First-principles data

interstitial carbon near the 4H-SiC(1-100)/SiO2 interface, defect bonded to 1 C and 3 Si at q = +2 and to 1 C and 2 Si at q = -2, located in amorphous SiO2 1.0 Å from interface 2 by HSE06 (remark: one site in one model) -> net spin moment (charge state +1) 1 μB, length of the C atom's shortest bond, to O (charge state +1) 1.232 Å, intrinsic atomic orbital (IAO) charge of the C atom (charge state +1) 0.36 e, largest Hirshfeld spin of one atom, on C (charge state +1) 0.54 μB